{"compound": "Mn2CoInN", "space_group": "P4/mmm, #123", "system": "+2% (001) biaxial strain", "method": "HSE06", "maximum local spin moment [Bohr magnetons]": 3.438}
{"compound": "Ti2W3Ni", "space_group": "C2", "method": "r2SCAN", "near-Fermi-level density of states (DOS, window half-width ≈ 0.2 eV) [states/eV per atom]": 0.822}